Simulation summary

## GaN, strontium substitutional on gallium, charge 0, spin 1/2, about Cs symmetry, nucleus: Sr with 5 N at 2.31 to 3.05 Å, part of the defect, 2.32 Å from the atom with the most spin
HSE06 results
remark: the isotropic part lacks core polarization
⁸⁷Sr A-tensor principal component with the smallest absolute value: 4.07 MHz
⁸⁷Sr A-tensor principal component (second largest in magnitude): 4.14 MHz
strontium-87 hyperfine tensor eigenvalue with the largest absolute value: -35.7 MHz

## zinc-blende Si0.5Ge0.5 [F-43m], vacancy on the germanium sublattice next to a phosphorus substitutional on germanium, atomically ordered alloy, net magnetization 0 μB/cell (q = +1), 1 μB/cell (q = 0), metastable structure at q = 0
HSE06 results
remark: the same atoms are lower as another defect; such values missed their lab check
spectral width of the emission at T = 0 K (e⁻ capture, initial q = +1): 0.10 eV

## Ge(111), with one H on each top Ge atom, etch step (*Ge)Ge(OH)3 + H2O(g) → *GeH + Ge(OH)4(g) (H2O breaking the last Ge-Ge back bond; once the site has reacted with 2 H2O), 1.25 nm² cell
RPBE//r2SCAN+rVV10 results
remark: r2SCAN+rVV10 missed its lab check on barriers
Ea (from the adsorbed state): 1.51 eV
ΔETS vs. isolated reactants: 1.32 eV

## Al(N(CH3)2)Cl* and Cl* formation from Al(N(CH3)2)Cl2* on the RuAl(110) surface terminated by aluminum and ruthenium
r2SCAN+rVV10//rev-vdW-DF2 results
remark: this method puts whole depositions too far uphill; the slab's lower magnetic state isn't used
reaction energy for separately adsorbed reactants and products: 0.18 eV

## the gas-phase abstraction Ti(CH3)Cl3 + O → Ti(CH2)Cl3 + OH
ωB97X-D3(BJ) results
length of the reacting C–H bond in the first reactant: 1.10 angstrom
Mayer's bond order for the reacting carbon-hydrogen bond in the first-listed reactant: 0.91
Hirshfeld charge of Ti in the first reactant: 0.45 e
Hirshfeld charge of C in the first reactant: -0.24 e

## Y–Gd co-doped polar o-phase ZrO2 (Pca2_1) with Y on 3.12% and Gd on 3.12% of cation sites, compensated by vacancies on 1.56% of O sites, stress-free, one Zr30YGdO63 SQS, homogeneous ferroelectric reversal, oxygen shifting across the cation planes via the Pbcm phase
r2SCAN+rVV10 results
remark: not checked against measurements
energy barrier to polarisation reversal, ΔEb: 130.6 meV per formula unit
ΔE between final and initial polarization states, E_final − E_initial, with dopants kept on their original sites: 2.6 meV per formula unit
spontaneous polarization Ps (half the switched charge along c): 66.4 μC cm⁻²

## GaP, indium hopping between interstitial positions, path: the lowest for long-range travel, charge +1
PBEsol results
remark: a rival form or path lies close; not checked against measurements
lowest principal component of the activation elastic dipole tensor, transition state minus the orientation average of the ground state (positive if the crystal expands): -4.4 eV
middle eigenvalue of ΔP = P_saddle − ⟨P_ground state⟩, with ⟨ ⟩ the average over orientations (positive for lattice expansion): -2.9 eV
largest eigenvalue of ΔPij = Pij(saddle) − ⟨Pij(ground state)⟩ averaged over orientations (positive for lattice expansion): 5.6 eV

## oxidation of the Ge–Ge bond in the germanium cluster model Ge(GeH3)(OH)F–GeH3 by peracetic acid in aqueous solution, extra explicit H2O: 3, etchant: 1 mol/L, reaction type: multistep oxidation
LC-ωPBE-D3(BJ)/SMD//B3LYP-D4 results
remark: this method missed its lab check
G(reactant complex) − G(separated reactants) at 25 °C: 16.1 kJ mol⁻¹
Gibbs free energy of the first transition state (Ge-O bond formation and 3 H transfers) relative to the separated reactants at 25 °C: 53.1 kJ mol⁻¹
relative Gibbs energy of the intermediate adduct (25 °C, separated reactants taken as zero): 47.0 kJ mol⁻¹
ΔG‡ of TS2 for Ge–O formation with Ge–Ge cleavage, O–O cleavage and H transfer at 25 °C, measured from the separated reactants: 127.2 kJ mol⁻¹
Gibbs free energy of the product complex relative to the separated reactants at 25 °C: -366.7 kJ mol⁻¹

## β-Si3N4(0001) with 6.0 NH2 and 6.0 NH per nm², Sn atom (in a molecule with no bond to the surface; bonded to 4 N) of intact adsorbed Sn(NMe2)4, coverage 0.67 per nm²
r2SCAN ΔSCF on r2SCAN+rVV10 geometries results
remark: its lab check passed, but had no case like this; its calibration, in a metal, may not carry over
binding energy Eb of the tin 3d5/2 level with respect to the vacuum level of the surface without adsorbates (calibrated to one measured line): 491.09 eV

## Mo [Im-3m], Rh substituting for Mo at a ⟨100⟩ edge dislocation, dislocation with b = ⟨100⟩ lying along ⟨011⟩ in the (011) slip plane, defect–image distance 8.9 Å along the line
r2SCAN on PBEsol geometries results
remark: this method missed its lab check in other metals
Eb to the dislocation, positive if attractive: 1.49 eV

## bare Ru(0001), band of the skeletal bend at CH bonded to two C and Ru (mixed with the Ru-C stretch of CH bonded to two C and Ru; the lower in wavenumber of 2 such; 2 modes per cell) at the reacting site before the step C5H5* + H* → CpH (earlier: CpH dissociates at a bond to H), 1.0 nm² cell
PBEsol results
remark: such values missed their lab check in r2SCAN+rVV10
intensity-weighted band centre (harmonic): 603 1/cm

## cubic Sc2O3 [Ia-3], fluorine substitutional on oxygen next to an aluminum substitutional on scandium, charge state -1, C1 symmetry
HSE06 at r2SCAN's lattice results
mean bond length d_Al–O from the defect Al to its 2 nearest O atoms (80-atom host supercell, 1×1×1 k-mesh): 1.904 angstrom
bond length r(F–Al) at the defect centre (80-site cell, one-point Brillouin-zone sampling): 1.951 angstrom